Calculated properties

When CH3(ads) on (Al,Co)-terminated CoAl(110) (Co precoverage = 17.6 atoms/nm²) (0.91 nm² cell) is calculated with rev-vdW-DF2, the shortest adsorbate-to-substrate C–Co bond distance is 2.07 Å and the maximum C-H bond length within the adsorbate is 1.13 Å.